Simulation summary

Within HSE06, monoclinic Rb2TeBr3ClI2 (space group Cm, No. 8) is found to have a hole mass (harmonic mean over directions) of 1.209 m_e and an energy of mixing from Rb2TeBr4I2 and Rb2TeCl4I2 in the I4/m structure of 1.265 meV/atom.

a monoclinic ruthenium tetraphosphide(010) slab (4.7-Å-thick slab) was studied in r2SCAN, where its electron affinity equals 5.07 eV.

Gold substituting for nickel (Au_Ni) (site 4 of 4) in orthorhombic Fe3Co2Ni7 (space group Pmmm, No. 47) (dopant: Au, 7.14%) was studied in PBEsol, where its density of states within about 0.4 eV of the Fermi level equals 0.860 states/eV per atom, its spin polarisation near the Fermi level equals -56.16 %, its net spin moment of the cell equals 31.14 μB and its largest spin moment on one atom equals 2.788 μB.

Zirconium substituting for titanium (Zr_Ti) in α-TiPt (dopant: Zr, 12.5%) was studied in r2SCAN, where its density of states within about 0.4 eV of the Fermi level equals 0.857 states/eV per atom.

a rhombohedral NiCu3(11-20) slab (space group R-3m, No. 166) (5.0-Å-thick slab) was studied in PBEsol, where its net magnetic moment equals 0.08 μB per atom.

Tin substituting for indium (Sn_In) in tetragonal BaIn2Sb (space group P4mm, No. 99) (1/16 substitution) was studied in r2SCAN, where its lattice constant a equals 4.605 Å, its lattice constant c equals 6.401 Å, its mean distance from the doped site to its 6 nearest neighbours equals 3.203 Å and its change in volume per atom equals -0.190 %.

Within vdW-DF-cx, tetragonal Na5CuN2 (space group I4/mmm, No. 139) is found to have a density of states within about 0.4 eV of the Fermi level of 0.469 states/eV per atom.

Scandium substituting for titanium (Sc_Ti) in cubic Ti2MoCo (space group Fm-3m, No. 225) (1/16 substitution) was studied in PET-OMat-S (machine-learned potential), where its substitution energy equals 0.92 eV.

Within HSE06, tungsten substituting for chromium (W_Cr) in C40 chromium disilicide (space group P6222, No. 180) (1/9 substitution) (remark: doubtful: it includes the strain energy of another functional's geometry) is found to have a substitution energy of -0.45 eV.

TeSeF (space group P-1) was studied in SCAN+rVV10, where its formation energy equals -0.85 eV per atom.

A neutral yttrium antisite on the gallium site (Y_Ga) in tetragonal Y4Ga2O (space group I4/mmm, No. 139) (vs. pure elements, 35 atoms/cell) was studied in r2SCAN, where its formation energy equals 3.80 eV.

Within PBEsol, a neutral nitrogen monovacancy (V_N) (next to 2 Hf, 2 Nb and 2 Zr) in tetragonal Hf2ZrNbN4 (space group P4/mmm, No. 123) (vs. pure elements, 32 atoms/cell) (remark: doubtful) is found to have a formation energy of 2.62 eV.

Within r2SCAN, neutral nitrogen at an interstitial site (N_i) in C15 YbIr2 (in the iridium-rich limit, using a cell of 24 atoms) is found to have a formation energy of 0.63 eV.

Within r2SCAN+D3(BJ), the (001) surface of Al12Si (space group Im-3) (11.4 Å film) is found to have a surface energy of 1.17 J/m².

Zn substituting for Al in AgAl (space group Fd-3m) (1 in 16) was studied in PBEsol, where its substitution energy equals 0.13 eV.

A neutral carbon monovacancy (V_C) (site 5 of 5) in monoclinic Zr3TiMoC5 (space group Cm, No. 8) (vs. pure elements, 30 atoms/cell) was studied in MACE-MPA-0 (machine-learned potential), where its formation energy equals -0.56 eV.

Within HSE06, a hexagonal MgScNi(10-10) slab (space group P-62m, No. 189) (18.2-Å-thick slab) is found to have a calculated band gap of 0.00 eV.

The (110) surface of Sc3RuAg2 (space group P4/mmm) (6.9 Å film) was studied in HSE06, where its calculated band gap equals 0.00 eV.

A (110) film of CaScAu4 (about 10 Å thick) was studied in TM, where its calculated band gap equals 0.00 eV.

Within SOGGA, an orthorhombic CdGaNO(100) slab (space group Pca21, No. 29) (11.6-Å-thick slab) is found to have a calculated smallest direct gap of 0.835 eV.

Within r2SCAN+rVV10, monoclinic Sr2RuCoO6 (space group C2/m, No. 12) is found to have a density of states within about 0.4 eV of the Fermi level of 0.390 states/eV per atom, a spin polarisation near the Fermi level of 9.22 % and a largest spin moment on one atom of 3.006 μB.

Sr2Mg2GaSn (space group Pmc21) was studied in HSE06, where its density of states within about 0.4 eV of the Fermi level equals 0.358 states/eV per atom.

orthorhombic MnFe2Ni4Ga (space group Amm2, No. 38) was studied in LDA, where its calculated band gap equals 0.00 eV.

Within PBEsol, tetragonal CaZn2GaAl (space group I-4m2, No. 119) is found to have a lowest optical phonon at the zone centre (negative if imaginary) of 105.7 cm⁻¹.